| compound | symmetry | case | theory | remark | result | measured |
|---|---|---|---|---|---|---|
| O3W | #129 | -3% biaxial strain in the (110) plane, other dimensions held | TPSS | - | calculated E_gap 0.56 eV | O3W (P21/c): band gap 2.6 eV (n-type) |
| AlCr2F9 | #63 | - | DFT-r2SCAN | - | magnetic moment 0.00 μB per atom | - |
| ordered Sc0.5In0.5N | #33 | - | DFT-PBEsol | - | enthalpy of formation -0.89 eV per atom | - |
| ordered Ga0.8Al0.2As | #8 | -2% uniaxial strain along [010] | PW91 | - | reciprocal of the direction-averaged inverse hole effective mass 0.076 m0 | - |
| HfSeSi | #129 | - | DFT-PBEsol | without LO-TO splitting | highest phonon wavenumber at q = 0 (without LO–TO splitting) 333 cm⁻¹ | - |
| Ba3Zr2O7 | I4/mmm | - | DFT-PBE | - | enthalpy of formation -3.21 eV per atom | - |
| GaAl3N4 | Cm | - | PET-OMAD-S (machine-learned potential) | - | cell volume per atom 10.7 A^3/atom | - |
| ordered Hg0.25Zn0.75S | #156 | -1.5% biaxial strain in the (0001) plane | DFT-PBE | - | lattice constant a 3.870 Å; lattice constant c 13.14 Å; volumetric mass density 5.115 g cm⁻³; ⟨dNN⟩ 2.373 Å; shortest S–X distance (X in the first shell) 2.341 Å; largest S–ligand distance in the first coordination shell 2.538 Å | - |
| galena (PbS) | #225 | +0.75% uniaxial strain along [001] | DFT-PBEsol | - | total energy per atom referenced to zero strain 0.639 meV/atom; applied uniaxial stress (σ > 0 for tension) 1.045 GPa | - |
| FeMnNi3Pt3 | #25 | - | LAK | - | magnetic moment 1.34 μB per atom | - |
| Ca3O4Ta | #221 | on the lattice of Ca3VO4 | DFT-PBEsol | - | ⟨dNN⟩ 2.314 Å; mean bond length between the Ta site and its 6 nearest neighbours 2.314 Å | - |
| Al3PAs2 | P3m1 | +1.2% biaxial strain in the (0001) plane | PBE+D3(BJ) | - | total energy per atom referenced to zero strain 3.274 meV/atom; mean in-plane stress σ∥ (positive = tensile) 1.980 GPa | - |
| Cd5S6Zn | #146 | -3% biaxial strain in the (0001) plane | Stillinger-Weber (force field) | - | total energy per atom referenced to zero strain 18.96 meV/atom; mean in-plane stress σ∥ (positive = tensile) -4.441 GPa | - |
| ScCu2InO4 | C2/m | - | DFT-PBEsol | - | effective mass of electrons 0.51 m0 | - |
| CrGe2La | #63 | +2.25% shear strain between [100] and [001] | DFT-PBEsol | - | average DOS within approximately ±0.2 eV of the Fermi level 0.635 states/eV per atom; spin polarization around the Fermi energy -13.68 %; maximum site-projected spin moment 2.717 μB; total energy per atom referenced to zero strain 0.639 meV/atom; shearing stress (τ) 0.412 GPa | - |
| ferroelectric LiO3Ta | - | - | DFT-PBEsol | doubtful | reciprocal of the direction-averaged inverse hole effective mass 1.830 m0 | - |
| CoNi3W8 | Pm-3m | - | LAK | - | average DOS within approximately ±0.4 eV of the Fermi level 0.873 states/eV per atom; spin polarization around the Fermi energy -14.50 %; maximum site-projected spin moment 1.587 μB | - |
| Cd4STe3 | Pmm2 | - | DFT-PBEsol | - | volumetric mass density 5.677 g cm⁻³; ⟨dNN⟩ 2.673 Å; lattice constant a 4.482 Å; cell parameter along the b axis 8.982 Å; lattice constant c 6.282 Å; mean bond length between the Cd site and its 4 nearest neighbours 2.743 Å | - |
| MgS3Sn | #1 | - | MACE-MPA-0 (machine-learned potential) | - | cell volume per atom 22.7 A^3/atom | - |
| As2Cl2TaW | #187 | at 8 GPa | optB88-vdW | - | calculated E_gap 0.00 eV | - |
| ordered Hf0.5Ti0.5N | #156 | - | DFT-PBEsol | - | average DOS within approximately ±0.4 eV of the Fermi level 0.347 states/eV per atom | - |
| Al7BaGeSr | #99 | - | PET-OMat-S (machine-learned potential) | - | elastic modulus C44 22.31 GPa | - |
| LaO3Y | #156 | - | DFT-PBEsol | without LO-TO splitting | highest phonon wavenumber at q = 0 (without LO–TO splitting) 494 cm⁻¹ | - |
| L10 FeNi | - | - | SCAN | - | calculated E_gap 0.00 eV | - |
| CrMoN3Ti | #156 | at 6 GPa | DFT-PBEsol | - | average DOS within approximately ±0.2 eV of the Fermi level 0.459 states/eV per atom; spin polarization around the Fermi energy -12.82 %; maximum site-projected spin moment 2.079 μB | - |
| NbReS8W2 | #25 | +1.6% uniaxial strain along [001], other dimensions held | DFT-PBEsol | - | calculated E_gap 0.64 eV | - |
| MoS2 | - | nanosheet, on the lattice of MoSe2 | DFT (LDA) | - | E_vac − E_CBM 4.84 eV | - |
| Sn2SSe3 | P-3m1 | P-3m1 order with 12% unlike pairs | DFT (LDA) | doubtful: it includes the strain energy of another functional's geometry | ΔE relative to the P3m1 configuration 0.069 meV/atom | - |
| ordered Cd0.5Mg0.5Cl2 | #82 | - | DFT-PBEsol | - | enthalpy of formation -1.44 eV per atom | - |
| rock-salt AgCl | Fm-3m | -1.5% uniaxial strain along [001] | r²SCAN+D4 | - | softest optical mode frequency at q = 0 (negative if unstable) 114.8 cm⁻¹; average ε∞ 4.585 | unstrained AgCl (Fm-3m): electronic permittivity 4 (table mostly at 300 K) |
| CoFeK2Se4 | #5 | -1.2% biaxial strain in the (001) plane | DFT-PBE | - | average DOS within approximately ±0.2 eV of the Fermi level 0.486 states/eV per atom; spin polarization around the Fermi energy 80.72 %; maximum site-projected spin moment 2.745 μB; total energy per atom referenced to zero strain 0.939 meV/atom; mean in-plane stress σ∥ (positive = tensile) -0.399 GPa | - |
| MoTaW | #42 | +1.5% uniaxial strain along [100] | DFT-PBE | - | lattice constant a 3.259 Å; cell parameter along the b axis 4.568 Å; lattice constant c 13.50 Å; volumetric mass density 15.23 g cm⁻³; ⟨dNN⟩ 2.749 Å; shortest Mo–X distance (X in the first shell) 2.724 Å | - |